Task: estimate the r²SCAN result for NiSn4 in #139.
Answer: density of states N(E) averaged over approximately EF ± 0.2 eV 0.458 states/eV per atom

Q: What does PBEsol give for MgZrNi2 in Fm-3m?
A: The resistivity ρ at 300 K is 17.5 μΩ-cm.

Task: estimate the r²SCAN result for cubic BaMoO3 (-1% uniaxial strain parallel to [111]).
Answer: a 4.033 Å, density 7.120 g cm⁻³, average nearest-neighbor distance 2.181 Å, shortest Mo–neighbor distance in the first coordination shell 2.017 Å, longest Mo bond length in the first coordination shell 2.017 Å and mean strain normal to the load axis 0.297 %
When unstrained BaMoO3 (cubic perovskite, Pm-3m) is measured, a = 4.04 Å. When unstrained BaMoO3 (perovskite type, Pm-3m) is measured, the density is 7.079 g/cm³ (X-ray cell volume).

Task: estimate the SevenNet-l3i5 (machine-learned potential) result for ordered InBr0.25Cl0.75 in #8.
Answer: highest phonon frequency at q = 0 for the cell used in the calculation 115.8 cm-1 and mixing energy relative to InCl and InBr in the Cmcm structure 1.912 meV per atom

Q: What does HLE17 give for InGaAl4P6 in #156?
A: The electron effective mass m* is 0.22 mₑ.

Q: What does EV93 give for RbHI2 in #140 (keeping the CsHI2 lattice)?
A: The calculated VBM–CBM gap is 4.07 eV.

Task: estimate the HSE06 result for CaAg3Ga2 in #65 ((001) biaxial strain, ε∥ = +2%, ε⊥ = 0).
Answer: calculated VBM–CBM gap 0.00 eV

Task: estimate the r2SCAN+D3(BJ) result for Pt3SeS3Te2 in #156 (remark: without LO-TO splitting).
Answer: highest phonon wavenumber at q = 0 (without LO–TO splitting) 312 cm-1

Q: What does r²SCAN give for dhcp Au (initial space group P63/mmc)?
A: The ρ × λ parallel to the c axis is 9.014 10⁻¹⁶ Ω m².

Q: What does HSE06 give for YAuS2 in R-3m?
A: The calculated minimum vertical band gap is 3.605 eV.

Task: estimate the v2-sregTM result for Ti2N2O in #139 (remark: doubtful).
Answer: electron effective mass m* 0.30 mₑ

Q: What does PBEsol give for LiMgZrAu in F-43m?
A: The bulk elastic modulus is 94 GPa.

Q: What does PBEsol give for BaSrZnSi in #160?
A: The density of states N(E) averaged over approximately EF ± 0.2 eV is 0.538 states/eV per atom, the mean Fermi velocity ⟨vF⟩ is 2.601 10⁵ m/s, the GH is 14.83 GPa, the VRH Young's modulus is 37.25 GPa, the elastic stiffness constant C11 is 75.40 GPa and the elastic stiffness constant C12 is 11.98 GPa.

Q: What does HSE06 give for V2Nb2CN3 in Pmm2?
A: The calculated VBM–CBM gap is 0.00 eV.

Task: estimate the PET-OMat-S (machine-learned potential) result for Hf5Zn in P4/mmm.
Answer: atomic volume 21.1 Å³ per atom

Task: estimate the optB88-vdW result for TaP in #109.
Answer: atomic volume 16.0 Å³ per atom

Task: estimate the r2SCAN-L result for Sc4TiO8 in #12.
Answer: atomic volume 12.2 Å³ per atom

Q: What does r²SCAN give for BaSc2HfO6 in #146?
A: The εs is 17.6.

Task: estimate the PBEsol result for ordered Ga0.4Al0.6P in #5 (remark: without LO-TO splitting).
Answer: highest phonon wavenumber at q = 0 (without LO–TO splitting) 439 cm-1

Task: estimate the HISS result for YPt2Zn in #123 (remark: without LO-TO splitting).
Answer: highest phonon wavenumber at q = 0 (without LO–TO splitting) 213 cm-1

Q: What does LDA give for MoVCu2Ge4 in #99?
A: The density of states N(E) averaged over approximately EF ± 0.2 eV is 0.460 states/eV per atom.

Task: estimate the LDA result for HfNbMo2 in #6.
Answer: density of states N(E) averaged over approximately EF ± 0.2 eV 0.933 states/eV per atom and mean Fermi velocity ⟨vF⟩ 4.683 10⁵ m/s

Task: estimate the MS2 result for BaCaAg2Sn2 in #5.
Answer: density of states N(E) averaged over approximately EF ± 0.4 eV 0.344 states/eV per atom

Q: What does PBEsol give for ZrSiC2 in P63mc?
A: The bulk elastic modulus is 166 GPa.

Q: What does LAK give for InAl2NSb2 in #44 (remark: doubtful: it includes the strain energy of another functional's geometry)?
A: The formation energy is -0.29 eV atom⁻¹.

Q: What does PET-MAD-S 1.6 (machine-learned potential) give for RaCd2Sb2 in #164?
A: The formation energy is -0.59 eV atom⁻¹.

Task: estimate the PBEsol result for AuIn in P21/m.
Answer: mean In-site bond distance (CN = 6) 2.888 Å

Q: What does r2SCAN+rVV10 give for β-MgAgSb?
A: The density of states N(E) averaged over approximately EF ± 0.2 eV is 0.108 states/eV per atom.

Q: What does TASK give for ScInAl2N4 in #12 (under 6 GPa pressure)?
A: The calculated VBM–CBM gap is 2.85 eV.

Task: estimate the SevenNet-0+D3(BJ) (machine-learned potential) result for Bi3AsSe6 in #160.
Answer: lowest Γ-point phonon frequency excluding acoustic modes (imaginary reported as negative) -46.01 cm-1

Task: estimate the HSEsol result for TiNbRu3Ga in #38 (-1.5% uniaxial strain parallel to [001]).
Answer: atomic volume 14.0 Å³ per atom

Q: What does HSE06 give for Hg4Zn4Se5S3 in P1?
A: The electron effective mass m* is 0.10 mₑ.